{"formula": "rhombohedral perovskite GaLaO3", "case": "+2.4% (0001) biaxial strain", "xc": "PBE", "energy relative to the unstrained cell [meV/atom]": 14.50, "mean in-plane stress, positive in tension [GPa]": 7.734}
{"formula": "monoclinic CoPtSi2Ti2", "sg": "No. 11", "case": "uniaxial [100] strain of +3.6%, laterally clamped", "xc": "SevenNet-0 (machine-learned potential)", "energy relative to the unstrained cell [meV/atom]": 11.72, "uniaxial stress, positive in tension [GPa]": 7.099}
{"formula": "rutile O2Sn", "case": "+2% axial strain in the [001] direction", "xc": "PBEsol", "energy relative to the unstrained cell [meV/atom]": 4.251, "uniaxial stress, positive in tension [GPa]": 5.612}
{"formula": "orthorhombic CoFeNiPd", "sg": "No. 47", "case": "-3% axial strain in the [100] direction", "xc": "EAM (force field)", "energy relative to the unstrained cell [meV/atom]": 2.294, "uniaxial stress, positive in tension [GPa]": -1.791}
{"formula": "O2PbSn", "case": "2D sheet, -1.5% uniaxial strain along the shortest lattice vector", "xc": "revPBE", "energy relative to the unstrained cell [meV/atom]": -0.007, "uniaxial stress, positive in tension [N/m]": 0.007}
{"formula": "rhombohedral C5Nb4Ta", "sg": "No. 166", "case": "+3% (0001) biaxial strain", "xc": "PBE", "energy relative to the unstrained cell [meV/atom]": 34.45, "mean in-plane stress, positive in tension [GPa]": 15.79}
{"formula": "BaPbSn2O6", "sg": "P4/mmm", "case": "+0.8% biaxial strain in the (001) plane", "xc": "PBE", "energy relative to the unstrained cell [meV/atom]": 1.403, "mean in-plane stress, positive in tension [GPa]": 2.168}
{"formula": "orthorhombic CoFe3NiPd", "sg": "No. 38", "case": "-0.75% axial strain in the [001] direction", "xc": "EAM (force field)", "energy relative to the unstrained cell [meV/atom]": 0.079, "uniaxial stress, positive in tension [GPa]": -0.269}
{"formula": "orthorhombic CuNi2Sn", "sg": "No. 38", "case": "+1.12% [010]/[001] shear strain", "xc": "PET-OMat-S (machine-learned potential)", "energy relative to the unstrained cell [meV/atom]": 0.251, "shear stress [GPa]": 0.533}
{"formula": "Ruddlesden-Popper O4Sr2Zr", "sg": "No. 139", "case": "-1.5% (001) biaxial strain", "xc": "rigid-ion Morse (force field)", "energy relative to the unstrained cell [meV/atom]": 7.485, "mean in-plane stress, positive in tension [GPa]": -5.244}
{"formula": "rhombohedral CHfOSr", "sg": "No. 160", "case": "-0.8% (0001) biaxial strain", "xc": "PET-OMat-S (machine-learned potential)", "energy relative to the unstrained cell [meV/atom]": 1.721, "mean in-plane stress, positive in tension [GPa]": -2.404}
{"formula": "monoclinic MgO4Zn3", "sg": "No. 8", "case": "(100) biaxial strain, ε∥ = +2.4%, ε⊥ = 0", "xc": "MACE-MPA-0 (machine-learned potential)", "energy relative to the unstrained cell [meV/atom]": 12.17, "mean in-plane stress, positive in tension [GPa]": 6.167}
{"formula": "trigonal CdEuP2Zn", "sg": "No. 156", "case": "(11-20) biaxial strain, ε∥ = +3%, ε⊥ = 0", "xc": "MACE-MPA-0 (machine-learned potential)", "energy relative to the unstrained cell [meV/atom]": 15.76, "mean in-plane stress, positive in tension [GPa]": 3.581}
{"formula": "CdZn5O6", "sg": "Cm", "case": "+2.4% biaxial strain in the (100) plane, other dimensions held", "xc": "PBE", "remark": "doubtful", "energy relative to the unstrained cell [meV/atom]": 11.41}
{"formula": "orthorhombic Ge3Si5", "sg": "No. 35", "case": "+0.8% axial strain in the [010] direction", "xc": "GFN1-xTB (tight binding)", "energy relative to the unstrained cell [meV/atom]": 0.485, "uniaxial stress, positive in tension [GPa]": 0.856}
{"formula": "wurtzite ClCu", "case": "-1% (0001) biaxial strain", "xc": "PET-OMat-S (machine-learned potential)", "energy relative to the unstrained cell [meV/atom]": 0.720, "mean in-plane stress, positive in tension [GPa]": -0.591}